DFT results

With revPBE, we obtain for trigonal P1 S1 Te2 Y2 (P-3m1, no. 164) a calculated band gap of 0.00 eV.
Calculations on hexagonal Be2 Cl1 In1 N2 (P-6m2, no. 187) with GGA-PBE yield a mean electron mass of 0.26 m_e.
With rSCAN, we obtain for trigonal Cr1 Cu1 Te2 (P-3m1, no. 164) a density of states within about 0.2 eV of the Fermi level of 0.282 states/eV per atom, a mean Fermi velocity of 4.567 10⁵ m/s, a spin polarisation near the Fermi level of 68.23 % and a largest spin moment on one atom of 3.392 μB.
Calculations on tetragonal N8 Si5 Ti1 (I-4, no. 82) with GFN1-xTB (tight binding) (remark: doubtful) yield a hole mass (harmonic mean over directions) of 2.777 m_e.
With GGA-PBE, we obtain for orthorhombic Hf1 N4 V1 Zr2 (Pmm2, no. 25) a density of states within about 0.2 eV of the Fermi level of 0.439 states/eV per atom, a spin polarisation near the Fermi level of 18.69 % and a largest spin moment on one atom of 1.432 μB.
With GGA-PBE, we obtain for monoclinic Ga4 In1 N6 Y1 (Cm, no. 8) an energy of formation of -0.53 eV/atom.
Calculations on monoclinic Ga2 Ir2 Sb2 Y3 (C2/m, no. 12) (uniaxial strain ε = +1% along [001]) with SevenNet-0 (machine-learned potential) yield a volume of 21.5 Å³/atom.
Calculations on VFeB8 (P2/m) with GGA-PBEsol yield a volume of 7.3 Å³/atom.
Calculations on HgZnSe2 (P3m1) (+2.4% uniaxial strain along [1-100], other dimensions held) with PW91 yield an energy relative to the unstrained cell of 3.258 meV/atom and a uniaxial stress, positive in tension of 1.556 GPa.
With DFT-LDA, we obtain for orthorhombic As1 Ga4 N2 P1 (Imm2, no. 44) (remark: doubtful) a density of states within about 0.2 eV of the Fermi level of 0.112 states/eV per atom.
With MACE-MPA-0 (machine-learned potential), we obtain for tetragonal Nb1 O6 Sn1 Sr2 (P4/m, no. 83) a shear modulus (Hill average) of 70.22 GPa, a Young's modulus (Hill average) of 177.4 GPa, an elastic constant C11 of 198.4 GPa, an elastic constant C12 of 81.43 GPa, an elastic constant C13 of 78.54 GPa and an elastic constant C33 of 254.5 GPa.
With GGA-PBEsol, we obtain for rhombohedral Mg2 O6 Si1 Ti1 (R3, no. 146) (uniaxial strain ε = +1% along [0001]) a calculated band gap of 3.37 eV.
Calculations on orthorhombic Al1 B3 N4 (Imm2, no. 44) (at 3 GPa) with DFT-LDA yield a calculated band gap of 1.92 eV.
Calculations on trigonal C1 Ge2 Nb1 Si2 (P3m1, no. 156) with PW91 yield a density of states within about 0.2 eV of the Fermi level of 0.396 states/eV per atom.
Calculations on orthorhombic Cd1 Mn3 Zn2 (Cmmm, no. 65) with MACE-MPA-0 (machine-learned potential) (remark: without LO-TO splitting) yield a top optical phonon of 223 cm-1.
Calculations on monoclinic Ag7 In1 O4 (C2/m, no. 12) (under biaxial strain of +2.25% in the (001) plane, other dimensions fixed) with GGA-PBEsol yield an energy relative to the unstrained cell of 7.192 meV/atom and a mean in-plane stress, positive in tension of 2.988 GPa.